First-principles data

- gas-phase dissociation TaCl4(StBu) → TaCl3(StBu) + Cl: PBE0-D3(BJ)//ωB97X-D3(BJ) (remark: not checked against measurements) bond dissociation energy at 0 K 3.47 eV
- amorphous SiO2 (OH/Si = 1/6, modeled as Si36O75H6), one Ar atom, bottleneck of one cell, ring atoms: 11 Si and 11 O, center to nearest atom of unperturbed glass: 1.51 Å, shortest contact: 2.49 Å for Ar–H: transition-state theory on r²SCAN+rVV10 (remark: not checked against measurements; the glass is a bond-switching model; uncertain by an order of magnitude or more; a real film may be far more permeable) common logarithm of that cell's permeation coefficient in mol/(m s Pa) for a dilute gas at 25 °C -37.5, common logarithm of that cell's permeation coefficient in mol/(m s Pa) for a dilute gas at 200 °C -28.8, common logarithm of that cell's permeation coefficient in mol/(m s Pa) for a dilute gas at 400 °C -24.4
- beta-Ga2O3, (O_{i}–O_{i}) defect complex, charge 0, on the O site with 3 Ga at 1.84 to 1.94 Å, atom: O with 1 O at 1.47 Å and 1 Ga at 1.89 Å, part of the defect: HSE06 ΔSCF on r²SCAN geometries (remark: such values missed their lab check) O 1s core-level shift with respect to the site-averaged pristine bulk value 1.38 eV
- hydroxylated (101) surface of α-cristobalite SiO2, 4.9 OH nm⁻², all single silanols, reaction O-H* + SiMe(OMe)3 → O-SiMe(OMe)2* + MeOH (first ligand exchange), surface cell area 1.63 nm²: transition-state theory on ωB97M-V//r²SCAN+rVV10 (remark: r2SCAN+rVV10 missed its lab check on barriers; a higher saddle may lie on the way) log10 k_ads→TS (k in s⁻¹) at 100 °C -4.3, log10 k_ads→TS (k in s⁻¹) at 200 °C -1.0, log10 k_ads→TS (k in s⁻¹) at 300 °C 1.1, log10 k_ads→TS (k in s⁻¹) at 400 °C 2.6